Relaxed structures from a DFT study of B on Zn's site in MgZnSe2 (P-4m2)

They can include metastable forms and reference structures, such as a clean host or a free molecule. Learned potentials proposed many of the starting structures, and made any amorphous part.

A periodic cell (BMg12Se24Zn11, charge -2, net moment 1 μB), relaxed in HSE06:
48
Lattice="-4.0806 -8.1612 -5.8158 4.0806 -8.1612 5.8158 -8.1612 4.0806 5.8158" pbc="T T T"
Zn -2.131 -10.186 -3.035
Zn -6.082 -6.085 -2.994
Se -2.124 -8.019 -1.811
Se -2.138 -4.285 -1.821
Se -6.071 -8.18 -1.596
Se -2.061 -12.145 -1.538
Se -6.17 -4.04 -1.508
Mg -3.997 -8.137 -0.098
Mg -4 -4.086 -0.128
Mg -4.072 -12.217 0.004
Mg -8.064 -8.183 -0.005
Mg -0.079 -12.206 0.068
Mg -8.166 -4.044 0.121
Mg -0.077 0.015 0.067
Se -0.087 -9.988 1.346
Se -0.013 -2.244 1.283
Se -0.008 -14.256 1.499
Se -4.103 -10.151 1.51
Se -8.104 -6.155 1.528
Se -4.045 -6.119 1.48
Se -4.041 -2.079 1.474
Se -0.015 -6.13 1.675
Se -8.223 -2.089 1.833
Zn -1.935 -2.07 2.794
Zn -2.006 -10.167 2.864
Zn 1.828 -10.208 2.94
Zn -6.058 -6.171 2.925
Zn -6.022 -2.083 2.944
Zn -6.112 -10.193 2.966
Zn -2.068 -6.144 2.989
Zn 2.038 -6.081 3.021
B -9.095 -2.13 3.829
Se 1.994 -8.15 4.308
Se -6.014 -4.146 4.31
Se -2.046 -4.051 4.315
Se -6.02 -0.013 4.311
Se -6.124 -12.221 4.379
Se -6.124 -8.17 4.387
Se -2.154 -8.2 4.399
Mg -8.232 -3.71 5.537
Mg -8.261 -0.45 5.495
Mg -0.029 -8.153 5.825
Mg -4.046 -4.101 5.896
Mg -4.159 -8.212 6.036
Se -0.062 -6.096 7.348
Se -4.131 -6.106 7.441
Se -4.074 -2.029 7.385
Zn -2.06 -6.106 8.794

A periodic cell (BMg12Se24Zn11, net moment 1 μB), relaxed in HSE06:
48
Lattice="-4.0806 -8.1612 -5.8158 4.0806 -8.1612 5.8158 -8.1612 4.0806 5.8158" pbc="T T T"
Zn -2.062 -10.216 -2.812
Zn -6.065 -6.096 -2.788
Se -2.03 -4.193 -1.768
Se -2.056 -8.148 -1.601
Se -1.994 -12.294 -1.476
Se -6.102 -8.198 -1.533
Se -6.184 -4.039 -1.448
Mg -3.997 -8.228 -0.053
Mg -0.104 -8.208 -0.057
Mg -4.061 -4.16 -0.077
Mg -4.059 -12.258 0
Mg -8.145 -8.159 -0.008
Mg -12.159 -4.074 0.096
Mg -8.261 -4.05 0.08
Se -4.085 -10.226 1.531
Se -4.065 -6.161 1.48
Se -0.003 -6.165 1.508
Se -8.198 -6.131 1.514
Se -4.145 -2.109 1.479
Se -0.02 -2.122 1.483
Se 0.003 -10.168 1.574
Se -8.423 -1.96 1.65
Se 0.249 -14.213 1.678
B -10.206 -1.161 2.287
Zn -6.124 -6.114 2.841
Zn -6.138 -10.191 2.883
Zn -2.057 -10.173 2.93
Zn -2.044 -6.139 2.903
Zn 2.036 -6.138 2.92
Zn -2.068 -2.066 2.86
Zn -6.169 -2.057 2.952
Se -6.135 -8.144 4.247
Se -6.13 -12.228 4.286
Se -2.079 -8.154 4.349
Se -6.152 -4.105 4.282
Se -2.028 -4.09 4.282
Se -6.105 0.006 4.267
Se 2.093 -8.146 4.379
Mg -8.165 -0.086 5.748
Mg -0.006 -8.177 5.832
Mg -4.171 -8.13 5.848
Mg -4.086 -4.066 5.777
Mg -8.088 -8.134 5.876
Se -4.043 -6.075 7.337
Se -4.099 -2.044 7.319
Se 0.099 -6.133 7.364
Zn -1.987 -6.101 8.703
Zn -6.084 -6.048 8.72

A periodic cell (BMg12Se24Zn11, charge +1), relaxed in DD-RSH-CAM with forces of up to 0.13 eV/Å left:
48
Lattice="-4.0806 -8.1612 -5.8158 4.0806 -8.1612 5.8158 -8.1612 4.0806 5.8158" pbc="T T T"
Se -3.795 -6.118 -4.108
B -2.047 -6.122 -2.911
Zn -6.054 -6.1 -2.837
Se -2.052 -7.873 -1.726
Se -2.051 -4.372 -1.718
Se -1.992 -12.194 -1.482
Se -6.127 -8.179 -1.528
Se -6.155 -4.041 -1.471
Mg -4.073 -8.098 -0.061
Mg -4.063 -12.224 -0.009
Mg -0.034 -8.094 -0.034
Mg -12.17 -4.079 0.034
Mg -8.22 -4.057 0.041
Mg -4.075 -4.142 -0.042
Se -4.042 -10.146 1.449
Se -0.013 -10.154 1.493
Se -8.169 -6.115 1.498
Se -4.076 -6.127 1.518
Se -4.155 -2.091 1.474
Se -0.055 -2.086 1.466
Se -0.011 -6.123 1.551
Se -8.465 -2.038 1.709
Zn -10.229 -6.097 2.839
Zn -6.094 -10.182 2.856
Zn -2.05 -10.171 2.916
Zn -6.127 -6.131 2.906
Zn 2.055 -6.121 2.942
Zn -6.187 -2.057 2.943
Zn -2.105 -2.07 2.89
Zn -2.06 -6.141 2.962
Se -6.104 -12.222 4.275
Se -6.121 -8.17 4.302
Se 2.085 -8.203 4.347
Se -6.144 -4.094 4.313
Se -2.047 -4.081 4.325
Se -6.127 0.004 4.288
Se -2.076 -8.182 4.383
Mg 0.015 -8.173 5.828
Mg -4.092 -4.078 5.824
Mg -8.179 -0.075 5.769
Mg -4.088 -0.006 5.809
Mg -8.105 -8.154 5.865
Mg -4.144 -8.172 5.87
Se -4.042 -6.123 7.337
Se 0.11 -6.111 7.314
Se -4.09 -2.036 7.325
Zn -6.103 -6.145 8.673
Zn -1.96 -6.111 8.704

A periodic cell (BMg12Se24Zn11, charge -1), relaxed in DD-RSH-CAM with forces of up to 0.11 eV/Å left:
48
Lattice="-4.0806 -8.1612 -5.8158 4.0806 -8.1612 5.8158 -8.1612 4.0806 5.8158" pbc="T T T"
Mg -4.041 -8.15 -5.712
Se -3.864 -6.168 -4.097
Zn -2.026 -10.242 -2.765
Zn -6.044 -6.122 -2.84
Se -2.013 -4.179 -1.804
Se -2.043 -8.137 -1.588
Se -6.109 -8.219 -1.513
Se -6.175 -4.058 -1.464
Se -1.845 -12.288 -1.374
Mg -3.992 -8.232 -0.061
Mg -0.092 -8.197 -0.051
Mg -4.019 -4.147 -0.148
Mg -3.978 -12.275 -0.02
Mg -8.24 -4.033 0.051
Se -4.039 -6.139 1.428
Se -4.116 -2.126 1.447
Se -4.091 -10.244 1.5
Se -8.212 -6.126 1.467
Se -0.005 -6.149 1.508
Se 0.018 -2.136 1.473
Se -0.031 -10.115 1.608
Se -8.381 -2.086 1.696
Zn -6.157 -10.217 2.843
Zn -6.121 -6.089 2.782
Zn -2.04 -2.082 2.85
Zn -2.055 -6.191 2.936
Zn -6.174 -2.075 2.908
Zn -2.095 -10.127 2.977
Zn 2.035 -6.085 2.967
Se -6.147 -8.138 4.136
Se -6.151 -12.222 4.314
Se -6.134 -4.119 4.297
Se -1.983 -4.102 4.301
Se -6.115 -0.012 4.275
Se 2.043 -8.119 4.415
Se -2.231 -8.148 4.458
Mg -8.201 -0.083 5.72
Mg -0.084 -8.179 5.823
Mg -4.058 -4.086 5.76
Mg -4.079 -0.009 5.8
Mg -4.47 -8.18 6.034
Mg -7.794 -8.164 6.074
Se -4.044 -6.048 7.345
Se -4.132 -2.06 7.285
Se 0.073 -6.14 7.351
B -6.114 -9.024 7.788
Zn -1.996 -6.097 8.718
Zn -6.098 -6.021 8.742

A periodic cell (BMg12Se24Zn11, charge -3), relaxed in DD-RSH-CAM with forces of up to 0.13 eV/Å left:
48
Lattice="-4.0806 -8.1612 -5.8158 4.0806 -8.1612 5.8158 -8.1612 4.0806 5.8158" pbc="T T T"
Zn -6.091 -6.109 -3.061
Se -2.044 -4.594 -1.85
Se -2.128 -8.054 -1.808
Se -6.038 -8.156 -1.579
Se -2.032 -12.065 -1.538
Se -6.224 -4.108 -1.547
Mg -3.953 -3.835 -0.291
Mg -3.988 -8.068 -0.074
Mg -0.037 -16.247 0.022
Mg -4.036 -12.256 0.017
Mg -8.045 -8.177 -0.04
Mg -0.035 -12.157 0.068
Mg -8.163 -4.069 0.075
Se -0.172 -9.942 1.265
Se -0.017 -2.184 1.267
Se -4.026 -6.004 1.408
Se 0.033 -14.219 1.475
Se -4.123 -10.143 1.458
Se -8.068 -6.162 1.503
Se -4.062 -2.084 1.631
Se -0.011 -6.093 1.651
Se -8.179 -2.146 1.785
Zn -10.248 -6.078 2.712
Zn -1.926 -2.072 2.848
Zn -2.029 -10.184 2.87
Zn -5.985 -6.176 2.91
Zn -6.108 -10.192 2.957
Zn -2.088 -6.13 2.975
Zn 2.073 -5.973 2.96
Zn -6.056 -2.117 3.07
Zn 0.931 -10.221 3.598
B -9.021 -2.21 3.826
Se -6.1 -12.247 4.341
Se 2.103 -7.984 4.267
Se -6.028 0.013 4.346
Se -6.088 -8.172 4.396
Se -2.174 -8.187 4.391
Se -5.96 -4.21 4.38
Se -2.018 -4.061 4.363
Mg -8.192 -3.703 5.521
Mg -8.257 -0.383 5.523
Mg 0.048 -8.378 5.702
Mg -4.003 -4.195 5.977
Mg -4.133 -8.176 6.085
Se -0.028 -6.21 7.238
Se -4.047 -2.016 7.326
Se -4.177 -6.139 7.519
Zn -2.051 -6.137 8.671

A periodic cell (BMg12Se24Zn11, net moment 1 μB), relaxed in DD-RSH-CAM with forces of up to 0.16 eV/Å left:
48
Lattice="-4.0806 -8.1612 -5.8158 4.0806 -8.1612 5.8158 -8.1612 4.0806 5.8158" pbc="T T T"
Se -3.814 -6.123 -4.147
Zn -2.056 -10.191 -2.879
Zn -6.032 -6.104 -2.862
Se -2.048 -7.953 -1.726
Se -2.052 -4.307 -1.725
Se -1.989 -12.24 -1.465
Se -6.116 -8.179 -1.528
Se -6.139 -4.051 -1.474
Mg -4.034 -8.138 -0.078
Mg -0.062 -8.144 -0.059
Mg -4.023 -4.089 -0.069
Mg -0.077 -4.102 -0.068
Mg -4.062 -12.235 -0.005
Mg -8.203 -4.058 0.043
Mg -12.185 -4.065 0.053
Se -4.065 -10.164 1.471
Se 0.006 -10.16 1.509
Se -8.174 -6.125 1.497
Se -4.066 -6.12 1.472
Se -0.008 -6.123 1.491
Se -4.162 -2.071 1.49
Se -0.022 -2.075 1.487
Se -8.429 -2.045 1.666
Zn -6.113 -10.185 2.882
Zn -2.039 -10.181 2.904
Zn -6.114 -6.133 2.876
Zn -2.042 -6.14 2.919
Zn 2.042 -6.109 2.925
B -10.199 -2.063 2.89
Zn -6.206 -2.052 2.938
Zn -2.083 -2.064 2.872
Zn 2.039 -10.207 2.994
Se -6.111 -12.225 4.297
Se -6.115 -8.159 4.309
Se -6.14 -4.103 4.304
Se -2.043 -4.086 4.314
Se -6.144 0.006 4.304
Se -2.075 -8.17 4.365
Se 2.078 -8.128 4.367
Mg 0.006 -8.16 5.832
Mg -4.091 -4.093 5.821
Mg -4.086 0 5.8
Mg -8.103 -8.164 5.881
Mg -4.133 -8.174 5.883
Se 0.077 -6.109 7.338
Se -4.087 -2.038 7.309
Se -4.078 -6.117 7.354
Zn -2.003 -6.111 8.709

A periodic cell (BMg12Se24Zn11, charge -2, net moment 1 μB), relaxed in DD-RSH-CAM with forces of up to 0.13 eV/Å left:
48
Lattice="-4.0806 -8.1612 -5.8158 4.0806 -8.1612 5.8158 -8.1612 4.0806 5.8158" pbc="T T T"
Zn -2.132 -10.187 -3.035
Zn -6.078 -6.085 -2.991
Se -2.122 -8.021 -1.804
Se -2.141 -4.288 -1.817
Se -6.073 -8.18 -1.58
Se -2.059 -12.146 -1.521
Se -6.174 -4.043 -1.494
Mg -3.994 -8.137 -0.104
Mg -3.999 -4.076 -0.136
Mg -4.072 -12.215 0.006
Mg -8.066 -8.18 -0.004
Mg -0.072 -12.209 0.07
Mg -8.167 -4.04 0.123
Mg -0.071 0.017 0.069
Se -0.084 -9.989 1.329
Se -0.012 -2.244 1.268
Se 0.005 -14.255 1.493
Se -4.099 -10.148 1.497
Se -8.106 -6.152 1.518
Se -4.045 -6.115 1.457
Se -4.045 -2.079 1.468
Se -0.018 -6.129 1.66
Se -8.238 -2.092 1.817
Zn -1.935 -2.07 2.795
Zn -2.001 -10.168 2.868
Zn 1.82 -10.207 2.946
Zn -6.056 -6.171 2.924
Zn -6.035 -2.084 2.945
Zn -6.11 -10.193 2.966
Zn -2.073 -6.146 2.99
Zn 2.04 -6.079 3.014
B -9.095 -2.132 3.826
Se 1.998 -8.143 4.323
Se -6.009 -4.149 4.324
Se -2.046 -4.051 4.331
Se -6.018 -0.013 4.323
Se -6.122 -12.221 4.394
Se -6.122 -8.17 4.4
Se -2.158 -8.199 4.417
Mg -8.227 -3.713 5.532
Mg -8.261 -0.447 5.489
Mg -0.03 -8.159 5.825
Mg -4.046 -4.104 5.898
Mg -4.163 -8.217 6.042
Se -0.06 -6.098 7.332
Se -4.138 -6.108 7.435
Se -4.072 -2.03 7.369
Zn -2.061 -6.105 8.795

A periodic cell (BMg12Se24Zn11, net moment 1 μB), relaxed in DD-RSH-CAM with forces of up to 0.11 eV/Å left:
48
Lattice="-4.0806 -8.1612 -5.8158 4.0806 -8.1612 5.8158 -8.1612 4.0806 5.8158" pbc="T T T"
Zn -2.064 -10.21 -2.815
Zn -6.061 -6.095 -2.79
Se -2.031 -4.21 -1.756
Se -2.056 -8.132 -1.597
Se -1.994 -12.291 -1.461
Se -6.103 -8.196 -1.518
Se -6.187 -4.039 -1.431
Mg -3.995 -8.226 -0.057
Mg -0.106 -8.204 -0.061
Mg -4.06 -4.161 -0.08
Mg -4.059 -12.259 0.002
Mg -8.147 -8.158 -0.009
Mg -12.158 -4.073 0.101
Mg -8.262 -4.048 0.085
Se -4.084 -10.224 1.516
Se -4.065 -6.161 1.463
Se -0.003 -6.164 1.495
Se -8.198 -6.13 1.501
Se -4.145 -2.111 1.464
Se -0.022 -2.125 1.466
Se 0.002 -10.167 1.558
Se -8.427 -1.96 1.642
Se 0.254 -14.214 1.673
B -10.205 -1.154 2.281
Zn -6.124 -6.113 2.843
Zn -6.138 -10.191 2.883
Zn -2.057 -10.174 2.931
Zn -2.045 -6.141 2.904
Zn 2.036 -6.14 2.921
Zn -6.173 -2.058 2.947
Zn -2.069 -2.064 2.86
Se -6.131 -12.227 4.303
Se -6.135 -8.144 4.264
Se -6.151 -4.104 4.298
Se -2.026 -4.089 4.296
Se -6.105 0.004 4.278
Se -2.078 -8.155 4.365
Se 2.096 -8.15 4.396
Mg -8.167 -0.089 5.744
Mg -0.004 -8.178 5.833
Mg -4.085 -4.067 5.776
Mg -8.09 -8.136 5.878
Mg -4.168 -8.13 5.85
Se -4.043 -6.075 7.324
Se -4.1 -2.045 7.303
Se 0.102 -6.134 7.35
Zn -6.084 -6.056 8.722
Zn -1.985 -6.1 8.704
